Simulation summary

When the band of the Si-H stretch of SiH3 bonded to C (the lower in wavenumber of 2 such; 2 modes per cell) at the reacting site after the step SiH4(g) → SiH3* + H* (at the two atoms of one dimer (bare Si and bare C)) on bare silicon (001) surface with a 2×1 reconstruction (slab model with a cell area of 2.4 nm²) is calculated with r2SCAN+rVV10 (remark: the structure has an imaginary mode, so may not be a minimum; the product may have lower forms), the intensity-weighted band center in the harmonic approximation is 2176 cm^-1, the anharmonic wavenumber ν̃_anh (Morse approximation) is 2098 cm^-1 and the harmonic vibrational frequency upon H-to-D isotopic substitution is 1562 cm^-1. We ran PBEsol at r2SCAN's lattice on the (C$_{\mathrm{Si}}$–Mg$_{\mathrm{Si}}$) defect complex in low quartz (SiO$_{2}$) (charge -2, C1 symmetry, local vibrational mode: the highest of 4, mainly a stretch of O-C) (remark: its lab check passed, but had no case like this) and found that its harmonic vibrational frequency is 1381 cm^-1.